GGA-PBEsol gives P21/c-ZrO2 (pinned to the (101) surface mesh of the polar phase at +3% biaxial strain, own lowest-energy film orientation) (remark: not checked against measurements) an energy relative to the polar Pca21 film of -59.5 meV per formula unit. HSE06 on r2SCAN+rVV10 geometries gives La-doped antipolar orthorhombic Pbca HfO2 with 6.25% La on the cation sites and 1.56% charge-compensating O vacancies on the O sites (in-plane lattice fixed to the polar phase's (001) plane at -1% biaxial strain, most stable orientation of this phase, one Hf30La2O63 special quasirandom structure) (remark: not checked against measurements) an energy relative to the polar Pca21 film of -13.4 meV per formula unit. GGA-PBEsol gives Al-doped tetragonal (P42/nmc) Hf0.5Zr0.5O2 with Al on 12.5% of cation sites and compensating vacancies on 3.12% of O sites (in-plane lattice fixed to the polar phase's (111) plane at 0% biaxial strain, most stable orientation of this phase, one Hf14Zr14Al4O62 special quasirandom structure) (remark: the same calculation in r2SCAN+rVV10 missed its lab check; the polar phase is strongly distorted; a more distorted form of the stress-free polar phase is lower; the tetragonal cell is distorted, and is tetragonal only on average) an energy relative to the polar Pca21 film of -51.6 meV per formula unit. HSE06 on r2SCAN+rVV10 geometries gives Pca2₁ Hf0.5Zr0.5O2 with 3.12% Be on cation sites, compensated by vacancies on 1.56% of O sites (in-plane lattice fixed to the polar phase's (001) plane at -2% biaxial strain, most stable orientation of this phase, one Zr16Hf15BeO63 special quasirandom structure) (remark: not checked against measurements) an energy relative to the polar Pca21 film of -28.8 meV per formula unit. LDA predicts that antipolar orthorhombic (Pbca) ZrO2 with La on 6.25% of the cation sites and compensating vacancies on 1.56% of the O sites (clamped to the polar phase's (111) plane at -1% biaxial strain, in its own lowest orientation, one quasi-random Zr30La2O63 cell) (remark: not checked against measurements) has an energy relative to the polar Pca21 film of -5.3 meV per formula unit. r2SCAN+rVV10 gives P21/c-Hf0.5Zr0.5O2 (in-plane lattice fixed to the polar phase's (011) plane at +3% biaxial strain, most stable orientation of this phase, one Hf16Zr16O64 special quasirandom structure) (remark: not checked against measurements) an energy relative to the polar Pca21 film of -20.0 meV per formula unit. r2SCAN+rVV10 predicts that non-polar orthorhombic (Pbcn) Hf0.5Zr0.5O2 with Ti on 12.5% of the cation sites (clamped to the polar phase's (111) plane at +2% biaxial strain, in its own lowest orientation, one quasi-random Hf14Zr14Ti4O64 cell) (remark: not checked against measurements) has an energy relative to the polar Pca21 film of 22.7 meV per formula unit. HSE06 on r2SCAN+rVV10 geometries gives monoclinic (P21/c) Hf0.5Zr0.5O2 with Mg on 6.25% of the cation sites and compensating vacancies on 3.12% of the O sites (clamped to the polar phase's (111) plane at -2% biaxial strain, in its own lowest orientation, one quasi-random Hf15Zr15Mg2O62 cell) (remark: not checked against measurements; the monoclinic phase is strongly distorted) an energy relative to the polar Pca21 film of -23.7 meV per formula unit. LDA predicts that monoclinic (P21/c) HfO2 with Y on 6.25% of the cation sites and compensating vacancies on 1.56% of the O sites (clamped to the polar phase's (001) plane at -2% biaxial strain, in its own lowest orientation, one quasi-random Hf30Y2O63 cell) (remark: not checked against measurements) has an energy relative to the polar Pca21 film of -25.3 meV per formula unit. r2SCAN+rVV10 gives antipolar orthorhombic (Pbca) HfO2 with Gd on 12.5% of the cation sites and compensating vacancies on 3.12% of the O sites (clamped to the polar phase's (001) plane at -2% biaxial strain, in its own lowest orientation, one quasi-random Hf28Gd4O62 cell) (remark: not checked against measurements) an energy relative to the polar Pca21 film of -34.7 meV per formula unit. r2SCAN+rVV10 gives La-doped monoclinic Hf0.5Zr0.5O2 (P21/c) with La on 12.5% of cation sites and charge-compensating vacancies on 3.12% of O sites (in-plane lattice fixed to the polar phase's (111) plane at +2% biaxial strain, most stable orientation of this phase, one Hf14Zr14La4O62 special quasirandom structure) (remark: not checked against measurements; the polar phase is strongly distorted) an energy relative to the polar Pca21 film of 16.4 meV per formula unit. GGA-PBEsol predicts that antipolar orthorhombic (Pbca) ZrO2 with uncompensated vacancies on 1.56% of the O sites (clamped to the polar phase's (001) plane at -2% biaxial strain, in its own lowest orientation, Zr32O63 cell) (remark: not checked against measurements) has an energy relative to the polar Pca21 film of -39.4 meV per formula unit. r²SCAN predicts that Pca2₁ ZrO2 with 6.25% Lu on cation sites, compensated by vacancies on 1.56% of O sites (in-plane lattice fixed to the polar phase's (001) plane at -2% biaxial strain, most stable orientation of this phase, one Zr30Lu2O63 special quasirandom structure) (remark: not checked against measurements) has an energy relative to the polar Pca21 film of -23.8 meV per formula unit. HSE06 on r2SCAN+rVV10 geometries gives polar orthorhombic (Pca21) ZrO2 with Ca on 6.25% of the cation sites and compensating vacancies on 3.12% of the O sites (clamped to the polar phase's (111) plane at 0% biaxial strain, in its own lowest orientation, one quasi-random Zr30Ca2O62 cell) (remark: not checked against measurements; the polar phase is strongly distorted; the best-oriented polar phase is strongly distorted) an energy relative to the polar Pca21 film of 0.0 meV per formula unit. r2SCAN+rVV10 gives Ba-doped antipolar orthorhombic Pbca Hf0.5Zr0.5O2 with 3.12% Ba on the cation sites and 1.56% charge-compensating O vacancies on the O sites (in-plane lattice fixed to the polar phase's (001) plane at 0% biaxial strain, most stable orientation of this phase, one Zr16Hf15BaO63 special quasirandom structure) (remark: not checked against measurements) an energy relative to the polar Pca21 film of -16.1 meV per formula unit. r²SCAN predicts that Sr-doped monoclinic Hf0.5Zr0.5O2 (P21/c) with Sr on 6.25% of cation sites and charge-compensating vacancies on 3.12% of O sites (in-plane lattice fixed to the polar phase's (111) plane at 0% biaxial strain, most stable orientation of this phase, one Hf15Zr15Sr2O62 special quasirandom structure) (remark: not checked against measurements; the monoclinic phase is strongly distorted) has an energy relative to the polar Pca21 film of 43.9 meV per formula unit.